Computed values

At the PBEsol level, a neutral Cd vacancy (V_Cd) in cadmium titanate (CdTiO₃) (Imma, orthorhombic) (40-atom supercell) (remark: doubtful: the moment doesn't fit the electron count, so bands are partly filled on this k-mesh) shows a net spin moment of the cell of 1.574 μB and a largest spin moment on one atom of 0.088 μB.
According to PBEsol, a neutral Li interstitial defect (Liᵢ) in silica (SiO₂) (P6₃22, hexagonal) (36-atom supercell) (remark: doubtful) has a net spin moment of the cell of 0.272 μB and a largest spin moment on one atom of 0.016 μB.
According to r²SCAN, Hg substituting for Li in Li3PO4 (P-43n) (1 in 12) has a net spin moment of the cell of 1 μB and a largest spin moment on one atom of 0.421 μB.
According to SCAN, S-site As (As_S) in YKS₂ (R3̄m, rhombohedral) (doped with 25% arsenic) (remark: doubtful: the moment doesn't fit the electron count, so bands are partly filled on this k-mesh) has a net spin moment of the cell of 0.673 μB and a largest spin moment on one atom of 0.295 μB.